DFT results

Calculations on the (110) surface of francium astatide [Pm-3m] (6.6-Å-thick slab) with DFT-r2SCAN yield an ionization energy of 5.00 eV.

Calculations on Se substituting for I in a sheet of CaI2 (1 in 24) with DFT-r2SCAN yield an ionization energy of 6.90 eV.

With AM05, we obtain for the (001) surface of Na3NbSe4 [I-43m] (14.7-Å-thick slab) an ionization energy of 5.63 eV.

Calculations on the (110) surface of zincblende aluminum arsenide (12.1-Å-thick slab) with PBEsol+D3(BJ) yield an ionization energy of 5.33 eV. Measurements on AlAs (F-43m) find an ionisation energy of 6 eV.

With HSE12, we obtain for a nanosheet of InGeTe3 [P-31m] (1-layer) an ionization energy of 5.85 eV.

With DFT-r2SCAN, we obtain for the (100) surface of CdZnSSe [Pmn2_1] (6.1-Å-thick slab) an ionization energy of 6.19 eV.

With r2SCAN+D3(BJ)-ATM, we obtain for a sheet of As2O3 [P21] (2 layers) (remark: doubtful) an ionization energy of 6.21 eV.

With HSE03, we obtain for the (010) surface of TbH2O2Cl [P2_1/m] (5.4-Å-thick slab) (remark: not the ground state) an ionization energy of 7.35 eV.